{"compound": "Mg segregant at the Σ11 (113)[1-10] STGB in fcc Rh", "system": "1 solute atom per 0.84 nm²", "method": "PBEsol", "remark": "the same calculation in r2SCAN missed its lab check", "impurity segregation energy from substitutional solution in bulk rhodium, energetically most favourable site (negative if bound) [eV]": -0.23}